Calculated properties

formula; system; theory; remark; result
H at the coincidence interface of Rh(111) with two sheets of graphene; most stable interstitial site, one solute atom per 0.81 nm², matched at 13:16 surface cells, rotated by 13.9°, graphene strained by -1.6% and -1.6%; r2SCAN+rVV10; "not checked against measurements; an idealized interface, with no sites tried inside the graphene"; ΔE_seg from a bulk Rh interstitial site (negative = attractive) -0.78 eV
oxygen impurity at the CSL Σ5 (310)[001] symmetric tilt boundary in fcc rhodium; one solute atom per 0.91 nm²; PBEsol; the same calculation in r2SCAN missed its lab check; minimum segregation energy over all sites, relative to an interstitial site in bulk Rh (negative if bound) -1.53 eV
interfacial B in the Rh(111)/N-TaN(0001) coincidence interface (N-terminated TaN, WC structure type); one solute atom per 1.00 nm², matched at 16:13 surface cells, rotated by 13.9°, TaN strained by 1.5% and 1.5%; r2SCAN; "not checked against measurements; an idealized interface, with no sites tried inside the TaN"; minimum segregation energy over all sites, relative to an interstitial site in bulk Rh (negative if bound) -0.24 eV
carbon at the coincidence-lattice interface of rhodium (111) with the oxygen-terminated (0001) face of α-quartz SiO2; one solute atom per 0.81 nm², matched at 13:4 surface cells, rotated by 13.9°, SiO2 strained by -1.5% and -1.5%; PBEsol; "not checked against measurements; an idealized interface, with no sites tried inside the SiO2"; minimum segregation energy over all sites, relative to an interstitial site in bulk Rh (negative if bound) -0.70 eV
carbon at the coincidence-lattice interface between the (111) face of Rh and the (001) face of TiN; one solute atom per 1.00 nm², matched at 16:11 surface cells, rotated by 4.3°, TiN strained by 2.4% and -0.8%; r2SCAN; "not checked against measurements; an idealized interface, with no sites tried inside the TiN"; minimum segregation energy over all sites, relative to an interstitial site in bulk Rh (negative if bound) -0.53 eV
interfacial H in the Rh(111)/bcc-Ta(110) coincidence-lattice supercell; one solute atom per 0.75 nm², matched at 6:5 surface cells, rotated by 19.5°, Ta strained by -0.4% and -2.4%; r2SCAN; "not checked against measurements; an idealized interface, with no sites tried inside the Ta"; minimum segregation energy over all sites, relative to an interstitial site in bulk Rh (negative if bound) -0.15 eV